With DFT-r2SCAN, we obtain for the (10-15) surface of ZrMoN2 (P63/mmc) a surface energy of 1.22 J/m². With DFT-r2SCAN, we obtain for the (10-11) surface plane of NaCu2S2 (P-3m1, No. 164) a surface energy of 0.31 J/m². With DFT-r2SCAN, we obtain for the (11-20) surface plane of Hf5Sn2 (P-3m1, No. 164) a surface energy of 1.47 J/m². Calculations on the (103) surface plane of Mg3MnTe4 (I-42m, No. 121) with r2SCAN+rVV10 yield a surface energy of 0.59 J/m². With DFT-r2SCAN, we obtain for the (111) surface plane of Mn5Ga3 (P4/mmm, No. 123) a surface energy of 1.47 J/m². Calculations on the (211) surface of ZrCu2Zn (Fm-3m) with DFT-r2SCAN yield a surface energy of 1.85 J/m². Calculations on the (201) surface plane of BaPtAuSn2 (P4/nmm, No. 129) with DFT-r2SCAN yield a surface energy of 0.79 J/m². With DFT-r2SCAN, we obtain for the (21-32) surface plane of YPd3Ga2 (P6/mmm, No. 191) a surface energy of 1.29 J/m².